Simulation summary

Formula	Symmetry	System	Functional	Remark	Result
orthorhombic HfCa2O4	Pbam	native Ca interstitial (Ca_i), Δμ at the growth limit of lowest defect ΔH_f	r2SCAN with HSE06 band edges	further charges may be stable	formation energy in the +1 charge state with the Fermi level at the valence band maximum -0.04 eV
orthorhombic LaTe3	Cmcm	negative charge carriers (e⁻)	r2SCAN + SOC	The undoped crystal's own electrons and holes change the coefficient by 10 μV/K or more up to 10²¹ per cm³ at 300 K, up to 10²¹ at 600 K and up to 10²¹ at 900 K, and the second set's often at heavier doping and lower temperature too. Those values hang on the overlap, and on giving electrons and holes the same relaxation time. r2SCAN can close a real gap. HSE06 gives these bands no gap	Seebeck coefficient at 300 K and a carrier concentration of 1e+20 cm⁻³ -2 uV/K; Seebeck coefficient at 300 K and a carrier concentration of 1e+21 cm⁻³ -1 uV/K
cubic GaLiK2F6	Fm-3m	Ga-on-Li antisite defect (Ga_Li), Δμ at the growth limit of lowest defect ΔH_f	r2SCAN with HSE06 band edges	further charges may be stable	ΔH_f (E_F = E_VBM + E_g/2) -0.83 eV
trigonal Bi4As2S3	P-3m1	negative charge carriers (e⁻)	r2SCAN + SOC	The undoped crystal's own electrons and holes change the coefficient by 10 μV/K or more up to 10¹⁹ per cm³ at 300 K, up to 10²⁰ at 600 K and up to 10²⁰ at 900 K, and the second set's often at heavier doping and lower temperature too. Those values, of which some even have their sign reversed, hang on the gap, and on giving electrons and holes the same relaxation time. r2SCAN usually makes a gap too narrow. HSE06 gives these bands a gap of 0.10 eV	Seebeck coefficient at 900 K and a carrier concentration of 1e+18 cm⁻³ 26 uV/K; Seebeck coefficient at 900 K and a carrier concentration of 1e+19 cm⁻³ 16 uV/K